The 119Sn Mössbauer spectrum of Ti5Ga2Sn (I4/mcm) was studied in r2SCAN meta-GGA, where its isomer shift against CaSnO3 or SnO2 (Sn) equals 1.63 mm/s, its quadrupole splitting (Sn) equals -0.23 mm/s, its field gradient Vzz (Sn) equals 2.82 ×10²¹ V/m² and its field gradient's asymmetry (Sn) equals 0.00.

Ni4RhCu3 (P2/c, no. 13) was studied in r2SCAN meta-GGA, where its volume equals 11.3 Å³ per atom.

Y5PdZn4 (P4/mmm, no. 123) was studied in r2SCAN meta-GGA, where its states at the Fermi level equals 0.77 per eV per atom.

Within r²SCAN + SOC, CsKCN2 (Cm, no. 8) is found to have a r2SCAN gap with the coupling of 3.30 eV.

Within r2SCAN meta-GGA, Tm3Ni13B2 (P6/mmm, no. 191) is found to have a states at the Fermi level per eV per atom of its element (Tm 5d) of 0.24, a states at the Fermi level per eV per atom of its element (Ni 3d) of 0.50 and a states at the Fermi level per eV per atom of its element (B 2p) of 0.17.

Within r²SCAN+rVV10, RbLiNpSe3 (Cmcm, no. 63) is found to have a mean Bader basin volume (Rb) of 28.2 Å³, a mean Bader basin volume (Li) of 3.5 Å³, a mean Bader basin volume (Np) of 20.4 Å³ and a mean Bader basin volume (Se) of 38.5 Å³.

TaNi2Pt8 (C2/m, no. 12) was studied in r2SCAN meta-GGA, where its field gradient Vzz (Ta) equals -4.32 ×10²¹ V/m², its field gradient's asymmetry (Ta) equals 0.77, its quadrupole coupling size (Ta) equals 331 MHz, its highest NQR line (Ta) equals 66.5 MHz, its field gradient Vzz (Ni) equals -4.25 ×10²¹ V/m² and its field gradient's asymmetry (Ni) equals 0.61.

Hf2SnF11 (Ibam, no. 72) was studied in r2SCAN meta-GGA, where its computed least direct gap equals 0.76 eV and its computed band gap with spin-orbit coupling equals 0.72 eV.

Within r2SCAN meta-GGA, PdAu4Zn5 (P4/mmm) is found to have an interband ε2 (3 eV) of 8.6 and an interband ε2 (5 eV) of 4.3.

Within r2SCAN meta-GGA, Ga9As8N (P31m, no. 157) is found to have a formation energy of -0.39 eV per atom.

K2NaMnO4 (Fddd, no. 70) was studied in r²SCAN+U, where its electrons per atom (filled shells, K 3p) equals 6.0, its band centre from the valence band top (filled shells, K 3p) equals -12.83 eV, its electrons per atom (filled shells, Mn 3d) equals 4.8, its band centre from the valence band top (filled shells, Mn 3d) equals -4.24 eV, its electrons per atom (filled shells, O 2p) equals 5.0 and its band centre from the valence band top (filled shells, O 2p) equals -2.72 eV.

C14H22Cu3O16S2 (P-1) was studied in HSE06 hybrid DFT, where its computed band gap equals 3.75 eV.